Calculated properties

Within HSE12s, SrZn2GaSi (space group I4mm) (+1.6% uniaxial strain along [100]) is found to have a DOS near E$_F$ (about ±0.2 eV) of 0.211 states/eV per atom, an elastic strain energy of 1.811 meV per atom and a uniaxial normal stress (compression negative) of 1.754 GPa.
Within LDA, CuAl$_5$ (space group #189) is found to have a DOS near E$_F$ (about ±0.2 eV) of 0.399 states/eV per atom.